Crystal, Symmetry, Case, Functional, Remark, Result, experimental value
LiNbO3-type MgTiO3, #161, "Na_{Ti} defect, site fraction 1/8", HSE06, -, theoretical widest gap near the Fermi level 2.431 eV; theoretical gap between filled and empty levels 2.088 eV; net spin moment of the cell 3 μB; largest spin moment on one atom 0.644 μB, undoped MgTiO3 (R-3): band gap 3.7 eV (298 K)
Bi3GaO6, #14, -, PBEsol, -, theoretical widest gap near the Fermi level 2.079 eV; theoretical gap between filled and empty levels 2.079 eV, -
AlB4N4As, #119, -, HSE06, -, theoretical widest gap near the Fermi level 0.996 eV; theoretical gap between filled and empty levels 0.996 eV, -
Ca4BiTe2I, #139, "Sn_{Bi} defect, site fraction 1/4", HSE06, "doubtful: the cells may be in different spin or electronic states, so their differences needn't come from the stated change", theoretical widest gap near the Fermi level 0.911 eV; theoretical gap between filled and empty levels 0.000 eV, -
ZnB4O7, Cmcm, -, HSE06, -, theoretical widest gap near the Fermi level 7.719 eV; theoretical gap between filled and empty levels 7.719 eV, -
chalcopyrite AgAlTe2, -, "Ni_{Ag} defect, site fraction 1/8", r2SCAN, -, theoretical widest gap near the Fermi level 0.766 eV; theoretical gap between filled and empty levels 0.766 eV, "undoped AgAlTe2 (chalcopyrite, I-42d): band gap 2.35 eV"
Ga3BN3P, #156, -, r2SCAN, -, theoretical widest gap near the Fermi level 0.696 eV; theoretical gap between filled and empty levels 0.696 eV, -
Al8PAs5Sb2, #8, -, HSE06, -, theoretical widest gap near the Fermi level 1.530 eV; theoretical gap between filled and empty levels 1.530 eV, -